Au₆ScY in No. 25 was studied in r2SCAN meta-GGA, where its orbital-resolved DOS at EF for Y 4d (eV⁻¹ per Y atom) equals 0.54, its orbital-resolved DOS at EF for Sc 3d (eV⁻¹ per Sc atom) equals 0.77 and its orbital-resolved DOS at EF for Au 5d (eV⁻¹ per Au atom) equals 0.059.
Within r2SCAN+rVV10, CaScBi in P4/nmm is found to have a formation energy per atom of -0.8 eV atom⁻¹.
Within r2SCAN meta-GGA, AgAu2Zn6 in C2/m is found to have a reflectivity (450 nm) of 63 %, a reflectivity (550 nm) of 78 %, a reflectivity (633 nm) of 82 % and a reflectivity (650 nm) of 82 %.
BNiRu₂Sc in No. 123 was studied in r2SCAN meta-GGA, where its D(EF) equals 0.58 per eV per atom.
Within r2SCAN+U, K₄LaNp₃O₁₂ in No. 12 is found to have a 3p orbital population per K atom (occupied states) of 6.0, a centre of gravity of the occupied K 3p states with respect to the top of the valence band of -12.85 eV, a 5d orbital population per La atom (occupied states) of 1.1, a centre of gravity of the occupied La 5d states with respect to the top of the valence band of -3.62 eV, a 4f orbital population per La atom (occupied states) of 0.3 and a centre of gravity of the occupied La 4f states with respect to the top of the valence band of -2.64 eV.
Within r2SCAN meta-GGA, Rh4Pt4Sn in I4/mmm is found to have an average atomic basin volume of rhodium from Bader analysis of 14.2 Å^3, an average atomic basin volume of platinum from Bader analysis of 16.3 Å^3 and an average atomic basin volume of tin from Bader analysis of 13.0 Å^3.
Within r2SCAN meta-GGA, Er2Ni3Si5 in Ibam is found to have a reflectivity (450 nm) of 48 %, a reflectivity (550 nm) of 48 %, a reflectivity (633 nm) of 48 % and a reflectivity (650 nm) of 49 %.
TbRuGa3 in Pm-3m was studied in r2SCAN meta-GGA, where its bare Drude plasma energy equals 3.45 eV, its first (lowest) plasmon energy equals 16.02 eV, its percentage of solar radiation absorbed by an opaque slab equals 46 %, its visible light transmittance of a 10 nm film equals 20 % and its interband ε2 averaged over 800–2500 nm equals 23.
Within r2SCAN meta-GGA, Pd₂PtSn in No. 216 is found to have an average atomic basin volume of palladium from Bader analysis of 15.6 Å^3, an average atomic basin volume of platinum from Bader analysis of 18.7 Å^3 and an average atomic basin volume of tin from Bader analysis of 15.0 Å^3.
Within r2SCAN meta-GGA, C₃Eu₄I₃LiN₆ in No. 194 is found to have a total magnetic moment per atom of 1.6 Bohr magnetons per atom.
Within r2SCAN meta-GGA, Tb3Au3Ga8 in Immm is found to have an ωp of 2.89 eV, a root mean square (RMS) electron velocity on the Fermi surface of 5.30 ×10⁵ m/s, a ρ0 × λ of 35.2 ×10⁻¹⁶ Ω m², a minimum plasma energy ħω_p of 2.55 eV, a maximum plasma energy ħω_p of 3.21 eV and a ρλ product along the best axis of 30.1 ×10⁻¹⁶ Ω m².
CuZnZr₄ in No. 124 was studied in r2SCAN meta-GGA, where its 4d orbital population per Zr atom (occupied states) equals 3.2, its EF-referenced center of mass of the occupied Zr 4d partial DOS equals -1.26 eV, its 3d orbital population per Cu atom (occupied states) equals 9.6, its EF-referenced center of mass of the occupied Cu 3d partial DOS equals -3.46 eV, its 3d orbital population per Zn atom (occupied states) equals 9.9 and its EF-referenced center of mass of the occupied Zn 3d partial DOS equals -7.25 eV.
Sm5Si3C in P63/mcm was studied in r2SCAN meta-GGA, where its orbital-resolved DOS at EF for Sm 5d (eV⁻¹ per Sm atom) equals 0.80, its orbital-resolved DOS at EF for Si 3p (eV⁻¹ per Si atom) equals 0.83 and its orbital-resolved DOS at EF for C 2p (eV⁻¹ per C atom) equals 0.91.
AgAlHg₂Te₄ in No. 121 was studied in r2SCAN+rVV10, where its electron band mass equals 0.07 m_0.
Within r2SCAN meta-GGA, Y3Rh4B4C3 in I4/mmm is found to have an orbital-resolved DOS at EF for Y 4d (eV⁻¹ per Y atom) of 0.19, an orbital-resolved DOS at EF for Rh 4d (eV⁻¹ per Rh atom) of 0.58, an orbital-resolved DOS at EF for B 2p (eV⁻¹ per B atom) of 0.13 and an orbital-resolved DOS at EF for C 2p (eV⁻¹ per C atom) of 0.30.
Sc2CoPtC in P4/mmm was studied in r2SCAN meta-GGA, where its width of the hyperbolic region equals 0.00 eV and its interband ε2 averaged over 800–2500 nm equals 22.
Cl₄Rb₂Se in No. 139 was studied in r2SCAN+rVV10, where its Vzz at the Cl nucleus equals 17.7 ×10²¹ V/m², its electric field gradient asymmetry η at the chlorine nucleus equals 0.08, its size of the Cl NMR quadrupolar coupling CQ equals 35.0 MHz and its highest Cl NQR frequency equals 17.5 MHz.
Within r2SCAN meta-GGA, LaMgPd₄Sb₂ in No. 166 is found to have a width of the hyperbolic region of 0.00 eV and an interband ε2 averaged over 800–2500 nm of 28.
FeNa₃O₃ in No. 9 was studied in r2SCAN+U, where its compression modulus equals 60 GPa.
As₄K₂Mo₃O₂₀ in No. 15 was studied in r2SCAN meta-GGA, where its formation energy per atom equals -1.7 eV atom⁻¹.
Ba2Pt3O8 in C2/m was studied in r2SCAN + SOC, where its spin splitting ΔEVB equals 0.00 meV, its valence-band spin-splitting coefficient α equals 0.00 eV Å, its CB spin splitting equals 0.00 meV and its conduction band spin splitting parameter αc equals 0.00 eV Å.
Within r2SCAN meta-GGA, Ag₃Ca₂Sn₄ in No. 69 is found to have a perceptual lightness L* of 87, a CIELAB a* (+ red, − green) of 0.00, a color parameter b* of 5 and a metric chroma C*ab of 5.
Within r2SCAN meta-GGA, Np₃O₁₂Rb₄Y in No. 229 is found to have a formation energy per atom of -3.0 eV atom⁻¹.
Within r2SCAN meta-GGA, AgCrS₃Sn in No. 63 is found to have a shortest Cr–S bond length of 2.42 angstrom, a shortest Ag–S bond length of 2.45 angstrom and a shortest Sn–S bond length of 2.57 angstrom.
Within r2SCAN meta-GGA, GeV₇ in No. 139 is found to have a distance between nearest vanadium atoms of 2.55 angstrom and a shortest V–Ge bond length of 2.64 angstrom.
Within r2SCAN meta-GGA, Al₅Fe₁₀Ga in No. 97 is found to have a volume of 13 Å³/atom.
TiRhPtIn in I-4m2 was studied in r2SCAN meta-GGA, where its Vzz at the Ti nucleus equals -0.60 ×10²¹ V/m², its electric field gradient asymmetry η at the titanium nucleus equals 0.00, its size of the Ti NMR quadrupolar coupling CQ equals 3.59 MHz, its highest Ti NQR frequency equals 0.769 MHz, its Vzz at the Rh nucleus equals -3.56 ×10²¹ V/m² and its electric field gradient asymmetry η at the rhodium nucleus equals 0.00.
Ba₂Cu₂STe₂ in No. 12 was studied in r2SCAN+rVV10, where its shear modulus G equals 22.8 GPa, its Young's modulus equals 58.8 GPa, its Poisson's ratio ν equals 0.29, its mass density equals 6.01 g/cc, its bulk modulus equals 46.3 GPa and its Ranganathan–Ostoja-Starzewski anisotropy index equals 0.76.
Within r2SCAN meta-GGA, SrCa4Mg5 in P4/mmm is found to have a shortest Ca–Mg bond length of 3.42 angstrom and a shortest Sr–Mg bond length of 3.63 angstrom.
Within r2SCAN meta-GGA, Au₅Cu₅Pd₂ in No. 12 is found to have an interband ε2 averaged over 800–2500 nm of 29.
Within r2SCAN meta-GGA, B₂Fe₅GaZr₂ in No. 127 is found to have a total magnetic moment per atom of 0.0 Bohr magnetons per atom.
CoFe₄Ti₅ in No. 123 was studied in r2SCAN meta-GGA, where its reflectivity (450 nm) equals 55 %, its reflectivity (550 nm) equals 55 %, its reflectivity (633 nm) equals 55 % and its reflectivity (650 nm) equals 54 %.